DFT (r2SCAN) predicts that intermetallic SrMgIr2Ga2 [P-3m1] has a magnitude of the Mg quadrupole coupling constant of 7.90 MHz, a position of the highest-frequency peak in the magnesium NQR spectrum of 2.37 MHz, a Ga-site V_zz of 5.52 ×10²¹ V/m², an EFG asymmetry parameter η at the Ga site of 0.00, a magnitude of the Ga quadrupole coupling constant of 22.8 MHz and a position of the highest-frequency peak in the gallium NQR spectrum of 11.4 MHz.
DFT (r2SCAN) predicts that Ag2GeAsSe4 [P1] has a Bader volume averaged over Ag sites of 19.8 Å³, a Bader volume averaged over Ge sites of 18.7 Å³, a Bader volume averaged over As sites of 19.5 Å³ and a Bader volume averaged over Se sites of 25.8 Å³.
DFT (r2SCAN) gives yttrium aluminum germanide (YAl2Ge2) [P-3m1] a Fermi-level DOS projected onto Y 4d orbitals (per eV per Y atom) of 0.67, a Fermi-level DOS projected onto Al 3p orbitals (per eV per Al atom) of 0.12, a Fermi-level DOS projected onto Ge 4s orbitals (per eV per Ge atom) of 0.037 and a Fermi-level DOS projected onto Ge 4p orbitals (per eV per Ge atom) of 0.099.
DFT (r2SCAN) predicts that full-Heusler YPd2Sn has a minimum palladium–tin bond distance d_min of 2.92 Å and a minimum yttrium–palladium bond distance d_min of 2.92 Å.
r²SCAN shifted to the HSE06 gap gives Rb2KTcO4 [I-4] a long-wavelength index of refraction of 1.85, an ε_∞ of 3.42, a refractive index at 589 nm of 1.92, a birefringence Δn at long wavelengths of 0.130, a 589 nm birefringence of 0.141 and a direct optical absorption onset E_onset at 1 μm⁻¹ of 2.62 eV.
DFT (r2SCAN) predicts that intermetallic Mn5FeCo4 [P4/mmm] has a formation energy from the elements of -0.06 eV per atom.
DFT (r2SCAN) predicts that intermetallic Mg2Ir2Zn [P4/mbm] has an unscreened plasma energy of the conduction electrons of 3.81 eV, a lowest principal unscreened plasma frequency of 2.79 eV, a lowest plasmon frequency of 14.66 eV, a solar absorptance of an opaque sample of 47 %, a visible light transmission (VLT) through a 10 nm film of 21 % and a width of the energy range where the principal components of Re ε differ in sign of 0.45 eV.
DFT (r2SCAN) predicts that KSrTbWO6 [F-43m] (remark: 4f levels left out) has a theoretical minimum vertical gap between the valence and conduction bands of 3.01 eV, a theoretical band gap including spin-orbit coupling of 2.87 eV and a theoretical direct gap E_g,dir with spin-orbit coupling included of 2.87 eV.
r²SCAN shifted to the HSE06 gap+SOC gives Bi(NO3)3 [P21/c] a direct optical absorption onset E_onset at 1 μm⁻¹ of 4.79 eV, a theoretical offset of the absorption onset above the band gap of 0.02 eV, a direct optical absorption onset E_onset at 10 μm⁻¹ of 4.90 eV, a 589 nm absorption coefficient due to k-conserving transitions of 0.00 per μm and an ideal solar cell efficiency η (thickness L = 0.5 μm, direct absorption) of 0.0 %.
DFT (r2SCAN) predicts that intermetallic TiRhPdIn [I-4m2] (remark: metallic, and in good metals electrons carry most of the heat) has a B/G of 3.23, a speed of longitudinal sound waves of 5.06 km/s, a shear-wave speed c_s of 2.37 km/s, an average elastic wave velocity v_m of 2.67 km/s, a Debye temperature of 316 K and a minimum lattice contribution to the thermal conductivity of 0.86 W/(m K).
DFT (r2SCAN) predicts that intermetallic SrCuZn6 [P4/mmm] has an imaginary dielectric function ε_2 (interband only) at 0.5 eV of 82, an imaginary dielectric function ε_2 (interband only) at 0.75 eV of 58, an imaginary dielectric function ε_2 (interband only) at 1 eV of 46, an imaginary dielectric function ε_2 (interband only) at 1.25 eV of 40, an imaginary dielectric function ε_2 (interband only) at 1.5 eV of 28 and an imaginary dielectric function ε_2 (interband only) at 2 eV of 10.
DFT (r2SCAN) predicts that intermetallic Ba3Sr2Pd [Immm] has a Bader volume averaged over Ba sites of 44.7 Å³, a Bader volume averaged over Sr sites of 71.9 Å³ and a Bader volume averaged over Pd sites of 43.7 Å³.
DFT (r2SCAN) predicts that Zr3RhAl3Ge2 [P-62m] has a magnitude of the Al quadrupole coupling constant of 7.91 MHz, a position of the highest-frequency peak in the aluminum NQR spectrum of 2.32 MHz, a Ge-site V_zz of -7.12 ×10²¹ V/m², an EFG asymmetry parameter η at the Ge site of 0.00, a magnitude of the Ge quadrupole coupling constant of 33.8 MHz and a position of the highest-frequency peak in the germanium NQR spectrum of 5.63 MHz.
DFT (r2SCAN) gives TiTaNiAu [P4mm] a Fermi-level DOS projected onto Ti 3d orbitals (per eV per Ti atom) of 0.57, a Fermi-level DOS projected onto Ta 5d orbitals (per eV per Ta atom) of 0.43, a Fermi-level DOS projected onto Ni 3d orbitals (per eV per Ni atom) of 0.28 and a Fermi-level DOS projected onto Au 5d orbitals (per eV per Au atom) of 0.048.
r²SCAN+rVV10 gives intermetallic Pr5Bi3 [P63/mcm] an average volume per atom of 32.5 Å3/atom.
r²SCAN+rVV10 predicts that calcium copper antimonide (Ca4Cu3Sb8) [P-4m2] has a Fermi-level DOS projected onto Ca 3d orbitals (per eV per Ca atom) of 0.33, a Fermi-level DOS projected onto Cu 3d orbitals (per eV per Cu atom) of 0.17, a Fermi-level DOS projected onto Sb 5s orbitals (per eV per Sb atom) of 0.025 and a Fermi-level DOS projected onto Sb 5p orbitals (per eV per Sb atom) of 0.60.